Calculated properties

The (C$_{\mathrm{Si}}$–P$_{\mathrm{Si}}$) defect complex in β-silicon nitride (charge 0, C1 symmetry, local vibrational mode: the 4th highest of 4, in a phonon gap) was studied in r²SCAN (remark: may lie within the host's longitudinal optical band), where its kinetic energy fraction of the mode localized on a Si atom near the defect equals 0.24, its modal KE fraction (N neighbour, 1.54 Å from defect P) equals 0.21, its fraction of the mode's kinetic energy on an N atom 1.69 Å from the defect's P (larger fraction of 2 such atoms) equals 0.16, its proportion of the vibrational mode's kinetic energy localised on the phosphorus of the defect equals 0.13 and its kinetic energy distribution (KED) fraction for the more weakly contributing of 2 N atoms located 1.69 Å from the defect P equals 0.04.

Within r²SCAN, the (S$_{\mathrm{O}}$–Sr$_{\mathrm{Hf}}$) defect complex in monoclinic hafnium dioxide (#14) (charge +4, at a 3-fold site of O, C1 symmetry, local vibrational mode: the highest of 3, mainly a stretch of O-S) is found to have a modal KE fraction (O neighbour, 1.54 Å from defect S) of 0.60, a proportion of the vibrational mode's kinetic energy localised on the sulfur of the defect of 0.33 and a modal KE fraction (O neighbour, 1.56 Å from defect S) of 0.02.

The (As$_{\mathrm{Si}}$–C$_{\mathrm{O}}$) defect complex in quartz (silicon dioxide) (#154) (charge 0, C1 symmetry, local vibrational mode: the 2nd highest of 2, an asymmetric Si-C-As stretch, in a phonon gap) was studied in r²SCAN (remark: may lie within the host's longitudinal optical band), where its proportion of the vibrational mode's kinetic energy localised on the carbon of the defect equals 0.69, its fractional contribution to the mode kinetic energy from a Si neighbour 1.85 Å away from the C of the defect equals 0.12, its modal KE fraction (O neighbour, 1.36 Å from defect C) equals 0.02 and its polar angle θ of the displacement relative to c (defect C) equals 68 degrees.

Within r²SCAN, the (C$_{\mathrm{Si}}$–Pt$_{\mathrm{Si}}$) defect complex in diamond cubic silicon (#227) (charge 0, C3v symmetry, local vibrational mode: the 2nd highest of 2) (remark: less sure, as it changed much in a smaller cell) is found to have a proportion of the vibrational mode's kinetic energy localised on the carbon of the defect of 0.79, a fraction of the mode's kinetic energy on a Si atom 1.96 Å from the defect's C atom (larger fraction of 2 such atoms) of 0.04, a kinetic energy fraction of the mode localized on the smaller contributor of the 2 Si neighbors at 1.96 Å from the defect C of 0.04, a fractional contribution to the mode kinetic energy from a Si neighbour 1.94 Å away from the C of the defect of 0.03 and a tilt of the defect C atom's oscillation direction away from ⟨111⟩ of 6 degrees.

The (F$_{\mathrm{i}}$–H$_{\mathrm{i}}$) defect complex in alpha-gallium(III) nitride (charge 0, Cs symmetry, local vibrational mode: the 5th highest of 8, mostly of atoms other than the defect's H and F) was studied in r²SCAN (remark: may lie within the host's longitudinal optical band), where its fraction of the mode's kinetic energy on an N atom 2.42 Å from the defect's F (larger fraction of 2 such atoms) equals 0.34, its kinetic energy distribution (KED) fraction for the more weakly contributing of 2 N atoms located 2.42 Å from the defect F equals 0.32, its modal KE fraction (N neighbour, 1.01 Å from defect H) equals 0.08 and its proportion of the vibrational mode's kinetic energy localised on the fluorine of the defect equals 0.03.

The (Si$_{\mathrm{C}}$–V$_{\mathrm{C}}$) defect complex in 4H-silicon carbide (#186) (4H polytype, charge 0, C1 symmetry, local vibrational mode: the highest of 2, in a phonon gap) was studied in r²SCAN, where its proportion of the vibrational mode's kinetic energy localised on the silicon of the defect equals 0.42, its fractional contribution to the mode's kinetic energy from one Si neighbor 2.17 Å from the defect Si (top contributor of 2 such neighbors) equals 0.24, its E$_{kin}$(atom)/E$_{kin}$(mode) for Si at 2.17 Å from the defect Si (smaller ratio of 2 such atoms) equals 0.17 and its polar angle θ of the displacement relative to c (defect Si) equals 26 degrees.

The (F$_{\mathrm{O}}$–N$_{\mathrm{O}}$) defect complex in B4 zinc(II) oxide (charge 0, Cs symmetry, local vibrational mode: the 4th highest of 4, mostly of atoms other than the defect's N and F, in a phonon gap) was studied in r²SCAN, where its fractional contribution to the mode kinetic energy from a Zn neighbour 1.88 Å away from the N of the defect equals 0.21, its fraction of the mode's kinetic energy on a Zn atom 1.91 Å from the defect's N atom (larger fraction of 2 such atoms) equals 0.20, its kinetic energy fraction of the mode localized on the smaller contributor of the 2 Zn neighbors at 1.91 Å from the defect N equals 0.20, its fractional contribution to the mode kinetic energy from a Zn neighbour 1.94 Å away from the N of the defect equals 0.13 and its proportion of the vibrational mode's kinetic energy localised on the fluorine of the defect equals 0.05.